HSE06 predicts that a neutral Fe vacancy (next to 6 Fe and 2 Ni) in Fe5Co2Ni (Pm) (32-atom cell) has a density of states within about 0.4 eV of the Fermi level of 0.338 states/eV per atom, a spin polarisation near the Fermi level of -34.60 %, a net spin moment of the cell of 74.36 μB and a largest spin moment on one atom of 3.182 μB.
HSE06 predicts that Pb substituting for As in Pd7ZnAs2Te2 (I4/mmm) (1 in 4) has a density of states within about 0.4 eV of the Fermi level of 0.324 states/eV per atom.
optB88-vdW predicts that Pb_{Al} (site 1 of 3) in Ag₃Al₄Sr₂Zn (No. 115) (25% Pb substitution) has a density of states within about 0.4 eV of the Fermi level of 0.479 states/eV per atom.
GAM gives BaCaGa₂Pt₂ (No. 12) a density of states within about 0.4 eV of the Fermi level of 0.589 states/eV per atom.
r2SCAN predicts that Mo₂NbW (No. 216) (remark: doubtful) has a density of states within about 0.4 eV of the Fermi level of 0.488 states/eV per atom.
HSE06 gives Ti4SnC2Se (P-6m2) a density of states within about 0.4 eV of the Fermi level of 0.339 states/eV per atom.
WC gives N₃PSn₂ (No. 4) a density of states within about 0.4 eV of the Fermi level of 0.144 states/eV per atom.
PBEsol predicts that Ti₂W₅ (No. 69) has a density of states within about 0.4 eV of the Fermi level of 0.830 states/eV per atom.
r2SCAN gives neutral V_{Mg} in Ca₅Mg (No. 189) (36-atom supercell) a density of states within about 0.4 eV of the Fermi level of 1.068 states/eV per atom.
HSE06 predicts that neutral V_{N} (site 1 of 2) in As₂In₅N₂Sb (No. 8) (30-atom supercell) has a density of states within about 0.4 eV of the Fermi level of 0.199 states/eV per atom.
r2SCAN gives C_{N} in Ge₂NSc₄ (No. 139) (1 in every 5 substituted) a density of states within about 0.4 eV of the Fermi level of 0.607 states/eV per atom.
MS-PBEl gives TiMo2Si2C5 (P3m1) a density of states within about 0.4 eV of the Fermi level of 0.482 states/eV per atom.
LDA gives Ag₃Al₄GaLa₂ (No. 115) a density of states within about 0.4 eV of the Fermi level of 0.506 states/eV per atom.
r²SCAN+SOC gives Zr substituting for Nb in NbMoRu6 (P4/mmm) (1 in 4) a density of states within about 0.4 eV of the Fermi level of 1.034 states/eV per atom.
r2SCAN predicts that a neutral Ir vacancy in CaMg4Ir (Pmma) (24-atom cell) has a density of states within about 0.4 eV of the Fermi level of 0.511 states/eV per atom.
PBEsol predicts that Ni_{Cu} in L12 CuPd₃ (1 in every 8 substituted) (remark: doubtful) has a density of states within about 0.4 eV of the Fermi level of 1.165 states/eV per atom.
LDA gives neutral V_{Sn} in GeSnTe₃ (No. 162) (30-atom supercell) a density of states within about 0.4 eV of the Fermi level of 0.421 states/eV per atom.
LDA gives Al₅AsSe₂Te₂ (No. 71) a density of states within about 0.4 eV of the Fermi level of 0.335 states/eV per atom.
PBEsol predicts that NbPd6Zn (P4/mmm) has a density of states within about 0.4 eV of the Fermi level of 0.499 states/eV per atom.
HSE06 gives Ba₃O₇Rh₂ (No. 139) a density of states within about 0.4 eV of the Fermi level of 0.144 states/eV per atom, a spin polarisation near the Fermi level of -84.39 % and a largest spin moment on one atom of 0.548 μB.
r²SCAN+SOC gives Pb_{Si} in Cu₂HfSi₂ (No. 139) (1 in every 10 substituted) a density of states within about 0.4 eV of the Fermi level of 0.274 states/eV per atom.
r2SCAN predicts that Hg_{In} (site 3 of 3) in AuBa₂Ge₃In₄ (No. 115) (12.5% Hg substitution) has a density of states within about 0.4 eV of the Fermi level of 0.369 states/eV per atom.
PBEsol gives Cd_{Hg} in Hg₂NiO₆Te (No. 148) (1 in every 8 substituted) (remark: not the ground state) a density of states within about 0.4 eV of the Fermi level of 0.273 states/eV per atom, a spin polarisation near the Fermi level of -58.26 %, a net spin moment of the cell of 8.031 μB and a largest spin moment on one atom of 1.552 μB.
optB86b-vdW predicts that W_{Ti} in GeNTi₂ (No. 194) (1 in every 16 substituted) has a density of states within about 0.4 eV of the Fermi level of 0.558 states/eV per atom.